| Formula | Space group | Case | Theory | Remark | Result |
|---|---|---|---|---|---|
| B1 magnesium oxide | - | Rh(Mg) center, net magnetization 1 μB (q = 0), 2 μB (q = -1) | r²SCAN | - | mass-weighted displacement ΔQ between the charge states (0/-1) 1.53 amu^½ Å; largest displacement of an atom between the charge states (0/-1) 0.15 Å |
| 4H-silicon carbide | - | (Oᵢ–Cᵢ) defect complex, total magnetic moment 0 μB for q = 0 and 1 μB for q = -1, metastable configuration at q = 0 | DD-r2SCAN | - | mass-weighted displacement ΔQ between the charge states (0/-1) 0.76 amu^½ Å; largest displacement of an atom between the charge states (0/-1) 0.06 Å |
| alpha-aluminum oxide | - | Nᵢ center, net magnetization 0 μB (q = +3), 1 μB (q = +2) | r²SCAN | the same atoms are lower as another defect | mass-weighted displacement ΔQ between the charge states (+3/+2) 3.77 amu^½ Å; largest displacement of an atom between the charge states (+3/+2) 0.54 Å |
| zincblende SiGe | F4̄3m, #216 | Cu(Si) center, ordered alloy, total magnetic moment 1 μB for q = 0 and 0 μB for q = -1 | HISS | the spin is unsure | mass-weighted displacement ΔQ between the charge states (0/-1) 3.71 amu^½ Å; largest displacement of an atom between the charge states (0/-1) 0.17 Å |
| monoclinic zirconium dioxide | - | Ba(Zr) center, net magnetization 1 μB (q = -1), 0 μB (q = -2) | HSE06 | one charge is never the lowest (negative U) | mass-weighted displacement ΔQ between the charge states (-1/-2) 4.02 amu^½ Å; largest displacement of an atom between the charge states (-1/-2) 0.34 Å |
| beta-Si3N4 | P63/m | Ti on Si's site next to interstitial H, net spin 1 μB at charge 0 and 0 μB at charge -1, in a metastable form at charge 0 | HSE06 | - | mass-weighted displacement ΔQ between the charge states (0/-1) 3.33 amu^½ Å; largest displacement of an atom between the charge states (0/-1) 1.16 Å |
| bixbyite In2O3 | Ia-3 | As on O's site, net spin 1 μB at charge +4 and 0 μB at charge +3 | HSE06 | it has rearranged away from the named sites; one charge is never the lowest (negative U) | mass-weighted displacement ΔQ between the charge states (+4/+3) 4.83 amu^½ Å; largest displacement of an atom between the charge states (+4/+3) 0.33 Å |
| alpha-quartz silica | - | (Vac(O)–Ge(Si)) defect complex, total magnetic moment 1 μB for q = +1 and 0 μB for q = 0, metastable configuration at q = +1 | HISS | one charge is never the lowest (negative U) | mass-weighted displacement ΔQ between the charge states (+1/0) 3.99 amu^½ Å; largest displacement of an atom between the charge states (+1/0) 0.46 Å |
| sinoite (disilicon dinitride oxide) | - | Bi(Si) center, net magnetization 0 μB (q = +1), 1 μB (q = 0) | HSE06 | - | mass-weighted displacement ΔQ between the charge states (+1/0) 3.90 amu^½ Å; largest displacement of an atom between the charge states (+1/0) 0.38 Å |
| C | Fd-3m | Au on C's site, net spin 2 μB at charge +1 and 3 μB at charge 0 | DD-r2SCAN | the spin is unsure | mass-weighted displacement ΔQ between the charge states (+1/0) 1.09 amu^½ Å; largest displacement of an atom between the charge states (+1/0) 0.08 Å |
| diamond cubic Si | Fd-3m | C on Si's site next to Sb on Si's site, net spin 0 μB at charge +1 and 1 μB at charge 0 | HSE06 | the pair isn't bound at some charges | mass-weighted displacement ΔQ between the charge states (+1/0) 2.04 amu^½ Å; largest displacement of an atom between the charge states (+1/0) 0.32 Å |
| wurtzite aluminum nitride | - | Ta(Al) center, net magnetization 0 μB (q = +2), 1 μB (q = +1) | HISS | - | mass-weighted displacement ΔQ between the charge states (+2/+1) 1.98 amu^½ Å; largest displacement of an atom between the charge states (+2/+1) 0.12 Å |
| interstitial oxygen near the interface between amorphous SiO₂ and monolayer MoS₂ | - | 7.8 Å inward from interface 2 in amorphous SiO₂, bonded to 1 O + 1 Si at q = 0 and to 2 Si at q = -2 | HSE06+D3(BJ) | one site in one model; a metastable level; this method missed its lab check | mass-weighted displacement ΔQ between the charge states (-1/-2) 5.0 amu^½ Å |
| O interstitial near the interface between Al₂O₃ and Ga-terminated GaAs(001) | - | 6.2 Å into the amorphous Al2O3 from interface 1, the upper cation-terminated (001) face of GaAs against Al2O3, bonded to 1 Al + 1 O at charge 0, bonded to 3 Al at charge -2 | HSE06 | one site in one model; one charge is only metastable; the defect moves or rebonds away from this site; not converged with the cell's size; its depth differs with its charge; this method missed its lab check; includes rebonding | mass-weighted displacement ΔQ between the charge states (0/-2) 18.8 amu^½ Å |
| rutile titanium dioxide | P4₂/mnm, #136 | Ta(Ti) center, net magnetization 0 μB (q = +1), 1 μB (q = 0) | DD-r2SCAN | depends on the cell's size | mass-weighted displacement ΔQ between the charge states (+1/0) 1.52 amu^½ Å; largest displacement of an atom between the charge states (+1/0) 0.08 Å |
| vacant O site near the boundary between non-crystalline ZrO₂ and non-crystalline SiO₂ | - | a-ZrO₂ side, 0.6 Å from interface 2, local coordination 1 Si + 2 Zr | HSE06 | one site in one model; the glass itself may hold the carrier; the defect moves or rebonds away from this site; includes a wider rearrangement of the stack; a lower structure may be missing; this method missed its lab check; includes rebonding | mass-weighted displacement ΔQ between the charge states (+2/0) 31.2 amu^½ Å |
| monoclinic hafnia | - | (Vac(O)–Vac(Hf)) defect complex, at the O site with 3 Hf neighbors (average distance 2.08 Å), spin moment 1 μB in the -1 charge state and 0 μB in the -2 charge state | DD-r2SCAN | one charge is never the lowest (negative U) | mass-weighted displacement ΔQ between the charge states (-1/-2) 3.49 amu^½ Å; largest displacement of an atom between the charge states (-1/-2) 0.34 Å |
| InGaZnO4 | P2/m | N on O's site next to Si on Ga's site, with its cations ordered, on the O site with 2 Ga + 2 Zn neighbours at a mean 2.03 Å, net spin 1 μB at charge +1 and 0 μB at charge 0 | HISS | - | mass-weighted displacement ΔQ between the charge states (+1/0) 3.90 amu^½ Å; largest displacement of an atom between the charge states (+1/0) 0.32 Å |
| zincblende gallium antimonide | F4̄3m, #216 | Vac(Ga) center, net magnetization 2 μB (q = -1), 1 μB (q = -2) | HSE06 | the spin is unsure | mass-weighted displacement ΔQ between the charge states (-1/-2) 2.46 amu^½ Å; largest displacement of an atom between the charge states (-1/-2) 0.08 Å |
| an N vacancy near the interface of amorphous Al2O3 on amorphous Si3N4 | - | 1.2 Å into the amorphous Si3N4 from interface 2, at a site bonded to 3 Si | HSE06 | one site in one model; the defect moves or rebonds away from this site; this method missed its lab check; includes rebonding | mass-weighted displacement ΔQ between the charge states (+1/-1) 12.3 amu^½ Å |
| wurtzite zinc oxide | P6₃mc, #186 | Os(Zn) center, total magnetic moment 2 μB for q = +2 and 3 μB for q = +1, metastable configuration at q = +2 | r²SCAN | the spin is unsure | mass-weighted displacement ΔQ between the charge states (+2/+1) 5.11 amu^½ Å; largest displacement of an atom between the charge states (+2/+1) 0.27 Å |
| oxygen interstitial close to the amorphous Al₂O₃/amorphous InGa₃Zn₂O₈ interface | - | located 4.4 Å inside the amorphous InGa₃Zn₂O₈ layer from interface 1, coordinated by 1 In + 2 O at charge +2 and by 1 Ga + 1 In + 1 Zn at charge -2 | HSE06 | one site in one model; the defect moves or rebonds away from this site; its depth differs with its charge; this method missed its lab check; includes rebonding | mass-weighted displacement ΔQ between the charge states (0/-2) 15.0 amu^½ Å |
| fluorine interstitial close to the amorphous Al₂O₃/amorphous InGaZnO₄ interface | - | within amorphous Al₂O₃, 0.2 Å off interface 1, attached to 2 Al in charge state q = +1, to 3 Al in charge state q = -1 | HSE06 | one site in one model; includes a wider rearrangement of the stack; involves a charge at which the stack's own anions bond to each other; the defect moves or rebonds away from this site; this method missed its lab check; includes rebonding | mass-weighted displacement ΔQ between the charge states (+1/-1) 23.6 amu^½ Å |
| β-gallium(III) oxide | C2/m, #12 | (Vac(O)–Zr(Ga)) defect complex, CN(Ga site) = 6 O at 2.00 Å on average, CN(O site) = 3 Ga at 1.87 Å on average, total moment 0 μ_B in the +1 charge state and 1 μ_B in the 0 charge state | HISS | the pair isn't bound at some charges | mass-weighted displacement ΔQ between the charge states (+1/0) 4.13 amu^½ Å; largest displacement of an atom between the charge states (+1/0) 0.33 Å |
| H interstitial near the amorphous Al₂O₃/bixbyite In₂O₃(001) interface | - | depth of 0.6 Å in amorphous Al₂O₃ from interface 2, 1 O neighbor(s) in charge state +1, 2 Al neighbor(s) in charge state -1 | HSE06 | one site in one model; one charge is only metastable; its depth differs with its charge; this method missed its lab check; includes rebonding | mass-weighted displacement ΔQ between the charge states (+1/-1) 9.3 amu^½ Å |
| zincblende gallium arsenide | - | (Hᵢ–Vac(Ga)) defect complex, net magnetization 1 μB (q = -1), 0 μB (q = -2) | r²SCAN | - | mass-weighted displacement ΔQ between the charge states (-1/-2) 1.94 amu^½ Å; largest displacement of an atom between the charge states (-1/-2) 0.08 Å |
| near-interface Zn_Si in an a-SiO₂/a-InGaZnO₄ stack | - | 0.8 Å from interface 2 in a-SiO₂, coordinated by 4 O | HSE06 | one site in one model; includes a wider rearrangement of the stack; involves a charge at which the stack's own anions bond to each other; not converged with the cell's size; this method missed its lab check; includes rebonding | mass-weighted displacement ΔQ between the charge states (0/-2) 25.3 amu^½ Å |
| wurtzite GaN | P63mc | Cd on Ga's site next to a vacancy of Ga, net spin 3 μB at charge -1 and 2 μB at charge -2 | HSE06 | the spin is unsure; the pair isn't bound at some charges | mass-weighted displacement ΔQ between the charge states (-1/-2) 1.70 amu^½ Å; largest displacement of an atom between the charge states (-1/-2) 0.12 Å |
| rutile tin dioxide | - | Fe(Sn) center, net magnetization 4 μB (q = 0), 5 μB (q = -1) | DD-r2SCAN | - | mass-weighted displacement ΔQ between the charge states (0/-1) 1.56 amu^½ Å; largest displacement of an atom between the charge states (0/-1) 0.12 Å |
| zircon-type hafnium silicate | - | Bi(Hf) center, net magnetization 0 μB (q = +1), 1 μB (q = 0) | HSE06 | - | mass-weighted displacement ΔQ between the charge states (+1/0) 1.49 amu^½ Å; largest displacement of an atom between the charge states (+1/0) 0.09 Å |
| interstitial O near the interface of amorphous HfO2 on amorphous In2O3 | - | 1.0 Å into the amorphous In2O3 from interface 1, bonded to 1 Hf + 2 In at charge +2, bonded to 2 Hf + 2 In at charge -2 | HSE06 | one site in one model; one charge is only metastable; the glass itself may hold the carrier; the defect moves or rebonds away from this site; not converged with the cell's size; its depth differs with its charge; this method missed its lab check; includes rebonding | mass-weighted displacement ΔQ between the charge states (0/-1) 27.3 amu^½ Å |
| tetragonal STO | I4/mcm, #140 | Rh(Ti) center, net magnetization 1 μB (q = 0), 0 μB (q = -1) | HISS | depends on the cell's size; may include a distortion of the host itself | mass-weighted displacement ΔQ between the charge states (0/-1) 2.13 amu^½ Å; largest displacement of an atom between the charge states (0/-1) 0.09 Å |